| formula | space group | case | functional | remark | result |
|---|---|---|---|---|---|
| AlSe2 | Pa-3 | - | PBEsol+D3(BJ) | - | density of states N(E) averaged over approximately EF ± 0.4 eV 0.605 states/eV per atom |
| AuAg5Sn6 | P-3m1 | on the lattice of AuCu5Sn6 | DFT-PBEsol | - | density of states N(E) averaged over approximately EF ± 0.4 eV 0.297 states/eV per atom |
| Ni8As2P | C2/m | - | DFT-HSE06 | - | density of states N(E) averaged over approximately EF ± 0.4 eV 0.315 states/eV per atom |
| Ir2MnPt | Pmmm | - | DFT-PBEsol | - | density of states N(E) averaged over approximately EF ± 0.4 eV 1.100 states/eV per atom; highest Γ-point phonon frequency of the simulation cell 224.1 1/cm; largest single-site spin moment (m_max) 2.306 Bohr magnetons |
| NOZr4 | I4_1md | -3% strain applied along the [001] axis | DFT-PBEsol | doubtful: the average over energy may be far from the value at the Fermi level itself, and can even change the other way | density of states N(E) averaged over approximately EF ± 0.4 eV 0.502 states/eV per atom |
| WRu6Ti5 | Cmmm | - | r2SCAN+SOC | - | density of states N(E) averaged over approximately EF ± 0.4 eV 0.659 states/eV per atom |
| Au4Ga4Se7Te | P3m1 | - | TM | - | density of states N(E) averaged over approximately EF ± 0.4 eV 0.501 states/eV per atom |
| Hf4TiSe8Te2 | P3m1 | - | MN15-L | - | density of states N(E) averaged over approximately EF ± 0.4 eV 0.240 states/eV per atom |
| In4Ti7 | R-3m | +0.5% strain applied along the [0001] axis | DFT-PBEsol | - | density of states N(E) averaged over approximately EF ± 0.4 eV 1.342 states/eV per atom; degree of spin polarisation around EF -2.45 %; elastic strain energy 0.139 meV atom⁻¹; σ_uniaxial (tensile > 0) 0.932 GPa |
| FeLaNSn | P4/nmm | non-spin-polarized | DFT-PBEsol | - | density of states N(E) averaged over approximately EF ± 0.4 eV 1.102 states/eV per atom; energy difference E − E(FM start) 451.8 meV per Fe atom |
| CrPPt5 | P4/mmm | opposite spins on successive (001) layers | r2SCAN-L | - | density of states N(E) averaged over approximately EF ± 0.4 eV 0.731 states/eV per atom; largest single-site spin moment (m_max) 3.196 Bohr magnetons |
| As5SY6 | C2/m | - | LAK | - | density of states N(E) averaged over approximately EF ± 0.4 eV 0.163 states/eV per atom |
| Sn2C13Si | P3m1 | - | r2SCAN-L | - | density of states N(E) averaged over approximately EF ± 0.4 eV 0.140 states/eV per atom |
| Co7IrTi8 | I4/mmm | under an applied pressure of 4 GPa | DFT-PBEsol | - | density of states N(E) averaged over approximately EF ± 0.4 eV 1.100 states/eV per atom; degree of spin polarisation around EF 11.68 %; largest single-site spin moment (m_max) 0.999 Bohr magnetons |
| Pt2Se8TaV | P-1 | - | r2SCAN+rVV10 | - | density of states N(E) averaged over approximately EF ± 0.4 eV 0.351 states/eV per atom; degree of spin polarisation around EF 53.49 %; largest single-site spin moment (m_max) 1.787 Bohr magnetons |
| La3TiO | Pm-3m | - | DFT-r2SCAN | - | density of states N(E) averaged over approximately EF ± 0.4 eV 1.078 states/eV per atom |